Computed values

a free-standing (100) film of 8 cation layers cut from tetragonal (P42/nmc) ZrO2, indexed on a 3.6 × 3.6 × 5.2 Å cell, with 4 H2O taken up on each face per 37 Å² cell
functional: r2SCAN+rVV10
remark: not checked against measurements
bond length averaged over cation layer 1 as counted from each of the two surfaces: 2.119 Å
bond length averaged over cation layer 2 as counted from each of the two surfaces: 2.167 Å
bond length averaged over cation layer 3 as counted from each of the two surfaces: 2.159 Å
bond length averaged over cation layer 4 as counted from each of the two surfaces: 2.157 Å

H⁻ + MoO₂H⁺ (rearranged) ion-pair channel of gas-phase MoO₂H₂ under electron impact
functional: r2SCAN-D4//ωB97X-D3(BJ)
remark: not checked against measurements
0 K thermochemical threshold energy: 10.62 eV

amorphous MgSiO3, reaction Mg-O + H2O → Mg-OH + H-O of one molecule with one Mg-O bond, at one 1.99 Å bond picked as typical, with the attacked Mg bonded to 5 O, and the leaving O to 1 Si and 2 Mg at angles of 121° and 145° to the bond
functional: r2SCAN on r2SCAN+rVV10 geometries
remark: not checked against measurements; a learned potential made the glass; other bonds change too; the search is unsure in glasses with a metal
energy of the unreacted molecule adjacent to the bond vs. the isolated molecule and guest-free glass: -0.21 eV

GaP, substitutional C on the Ga site (C_Ga), charge +1, no free-carrier scattering, 1e20 defects/cm³
functional: PBEsol (partly with r2SCAN force constants) + T-matrix and Boltzmann transport
remark: the same calculation in r2SCAN missed its lab check on dopants that give free carriers; the defect's scattering is probably a little low
reduction in lattice thermal conductivity at room temperature: 46 %
defect contribution to the thermal resistivity at room temperature: 8.7 m K/kW